| Formula | Space group | Theory | Result |
|---|---|---|---|
| orthorhombic AlYO3 | Imma, no. 74 | r2SCAN | mean Bader charge (Y) 2.23 e; mean Bader charge (Al) 2.60 e; mean Bader charge (O) -1.61 e |
| trigonal NiLa6Ge2S14 | P3, no. 143 | r2SCAN | mean Bader charge (La) 1.95 e; mean Bader charge (Ni) 0.84 e; mean Bader charge (Ge) 1.44 e; mean Bader charge (S) -1.10 e |
| orthorhombic Ba3Si2N4 | Imma, no. 74 | r2SCAN | mean Bader charge (Ba) 1.03 e; mean Bader charge (Si) 3.14 e; mean Bader charge (N) -2.31 e |
| C13H13BrN2O2 | P21 | r2SCAN+rVV10 | mean Bader charge (C) 0.28 e; mean Bader charge (H) 0.10 e; mean Bader charge (O) -1.20 e; mean Bader charge (N) -1.22 e; mean Bader charge (Br) -0.09 e |
| monoclinic CsAsSe2 | P2_1/c, no. 14 | r2SCAN+rVV10 | mean Bader charge (Cs) 0.80 e; mean Bader charge (As) 0.46 e; mean Bader charge (Se) -0.63 e |
| monoclinic CoCa2F6 | P2_1/c, no. 14 | r2SCAN+U | mean Bader charge (Ca) 1.70 e; mean Bader charge (Co) 1.51 e; mean Bader charge (F) -0.82 e |
| ScCuGa2 | Pnma | r2SCAN | mean Bader charge (Sc) 1.52 e; mean Bader charge (Cu) -0.50 e; mean Bader charge (Ga) -0.51 e |
| tetragonal GaTiRu2 | P4/mmm, no. 123 | r2SCAN | mean Bader charge (Ru) -0.90 e; mean Bader charge (Ti) 1.46 e; mean Bader charge (Ga) 0.33 e |
| BiOF | Pbcm | r2SCAN | mean Bader charge (Bi) 2.06 e; mean Bader charge (O) -1.23 e; mean Bader charge (F) -0.83 e |
| Cs2SnSb2S6 | P-3 | r2SCAN+rVV10 | mean Bader charge (Cs) 0.82 e; mean Bader charge (Sn) 1.70 e; mean Bader charge (Sb) 1.16 e; mean Bader charge (S) -0.94 e |
| tetragonal PtTa4Si | P4/mcc, no. 124 | r2SCAN | mean Bader charge (Ta) 0.80 e; mean Bader charge (Pt) -1.76 e; mean Bader charge (Si) -1.42 e |
| triclinic Ni5Se4O12Cl2 | P-1, no. 2 | r2SCAN+U | mean Bader charge (Ni) 1.36 e; mean Bader charge (Se) 2.06 e; mean Bader charge (Cl) -0.65 e; mean Bader charge (O) -1.14 e |
| Ba2InBi3 | Pnma | r2SCAN+rVV10 | mean Bader charge (Ba) 1.25 e; mean Bader charge (In) 0.08 e; mean Bader charge (Bi) -0.86 e |
| Rb2TlAlF6 | Fm-3m | r2SCAN | mean Bader charge (Rb) 0.91 e; mean Bader charge (Tl) 0.88 e; mean Bader charge (Al) 2.63 e; mean Bader charge (F) -0.89 e |
| orthorhombic PaPo2 | Immm, no. 71 | r2SCAN+rVV10 | mean Bader charge (Pa) 1.59 e; mean Bader charge (Po) -0.80 e |
| monoclinic PbLi2Cs2Br6 | C2/m, no. 12 | r2SCAN+rVV10 | mean Bader charge (Cs) 0.86 e; mean Bader charge (Li) 0.89 e; mean Bader charge (Pb) 1.22 e; mean Bader charge (Br) -0.79 e |
| triclinic C12H14N4O4 | P-1, no. 2 | r2SCAN+rVV10 | mean Bader charge (C) 0.17 e; mean Bader charge (H) 0.08 e; mean Bader charge (O) -0.51 e; mean Bader charge (N) -0.27 e |
| monoclinic AuAc2P2O | C2/m, no. 12 | r2SCAN | mean Bader charge (Ac) 2.02 e; mean Bader charge (Au) -0.53 e; mean Bader charge (P) -1.03 e; mean Bader charge (O) -1.45 e |
| tetragonal NiMgO2 | I4_1/amd, no. 141 | r2SCAN+U | mean Bader charge (Mg) 1.75 e; mean Bader charge (Ni) 1.26 e; mean Bader charge (O) -1.51 e |
| trigonal Ta3Se4S2 | P3m1, no. 156 | r2SCAN+rVV10 | mean Bader charge (Ta) 1.71 e; mean Bader charge (Se) -0.80 e; mean Bader charge (S) -0.96 e |
| SrIrAlSi2 | I-4m2 | r2SCAN | mean Bader charge (Sr) 1.32 e; mean Bader charge (Ir) -1.70 e; mean Bader charge (Al) 1.98 e; mean Bader charge (Si) -0.80 e |
| monoclinic InAgBa | C2/m, no. 12 | r2SCAN | mean Bader charge (Ba) 1.19 e; mean Bader charge (Ag) -0.72 e; mean Bader charge (In) -0.47 e |
| Co3Al | Pm-3m | r2SCAN | mean Bader charge (Co) -0.62 e; mean Bader charge (Al) 1.86 e |
| tetragonal Rh9Co2Cr | P4/mmm, no. 123 | r2SCAN | mean Bader charge (Cr) 1.03 e; mean Bader charge (Co) 0.50 e; mean Bader charge (Rh) -0.23 e |
| CsMnICl2 | R-3m | r2SCAN+U+rVV10 | mean Bader charge (Cs) 0.88 e; mean Bader charge (Mn) 1.36 e; mean Bader charge (I) -0.69 e; mean Bader charge (Cl) -0.78 e |
| monoclinic PbHClF2 | P2_1/m, no. 11 | r2SCAN | mean Bader charge (Pb) 1.53 e; mean Bader charge (H) 0.75 e; mean Bader charge (Cl) -0.68 e; mean Bader charge (F) -0.80 e |
| monoclinic GaZn3Au6 | P2_1/m, no. 11 | r2SCAN | mean Bader charge (Au) -0.44 e; mean Bader charge (Zn) 0.65 e; mean Bader charge (Ga) 0.66 e |
| rhombohedral Co2Np | R3m, no. 160 | r2SCAN | mean Bader charge (Np) 0.88 e; mean Bader charge (Co) -0.44 e |
| Ag3ThI2Br6 | C2/m | r2SCAN+rVV10 | mean Bader charge (Ag) 0.51 e; mean Bader charge (Th) 2.45 e; mean Bader charge (I) -0.26 e; mean Bader charge (Br) -0.58 e |
| Pt3AlO8 | R-3m | r2SCAN+rVV10 | mean Bader charge (Pt) 1.69 e; mean Bader charge (Al) 2.57 e; mean Bader charge (O) -0.95 e |
| ScPd2Sn2 | Pmmn | r2SCAN | mean Bader charge (Sc) 1.61 e; mean Bader charge (Pd) -1.00 e; mean Bader charge (Sn) 0.19 e |
| Nb3Mo4Cr | P4/mmm | r2SCAN | mean Bader charge (Nb) 0.58 e; mean Bader charge (Mo) -0.48 e; mean Bader charge (Cr) 0.17 e |